Computed values

Au3CuY3CaSi4 (space group P-6m2) by r2SCAN meta-GGA -> bulk modulus B0 95 GPa
Hf2FeCo5B2 (space group P4/mbm) by r2SCAN meta-GGA -> ΔHf -0.43 eV atom⁻¹
TiGd2O5 (space group P2_1/c) by HSE06 hybrid DFT -> εs 13.3
Bi2Ag3K3 (0001) (space group R-3m) by r2SCAN meta-GGA -> surface energy 0.21 J/m2
Au4BaCs2 (001) (space group Immm) by r2SCAN meta-GGA -> WF 1.51 eV
alpha-YSF (space group P4/nmm) by DD-r²SCANH with spin-orbit coupling -> offset of the lowest direct gap above the band gap computed with DD-r²SCANH 0.00 eV
Cu2MgAl3PS5 (space group R3m) by HSE06 hybrid DFT -> computed bandgap energy 0.00 eV
Ca4BaTe5 (space group C2/m) by r²SCAN+rVV10 -> volume 34.1 Å3/atom
Cd2RaAs2 (space group Pnma) by r²SCAN+rVV10 -> net spin moment 0.00 μB/atom
Bi4Nb10WTcO36 (space group P-1) by r2SCAN meta-GGA -> modulus of rigidity (G) 74 GPa, elastic modulus 179 GPa
La2SiO3S2 (space group I4/m) by r²SCAN+U ΔSCF, scaled to measurement -> estimated lowest 4f→5d absorption energy of Ce³⁺ 2.98 eV
Rb15Ag8Tb8CuCl48 (space group Fmm2) by r²SCAN+rVV10 -> mass per unit volume 3.65 g/cm^3, E_hull (compound itself excluded from the hull) 45 meV atom⁻¹